According to DFT (r2SCAN), SrLu2ZnO5 (Immm) has a net moment of 0.00 μB/atom. At the DFT (r2SCAN) level, Ca2Hf7O16 (R-3) shows a calculated band gap of 4.91 eV.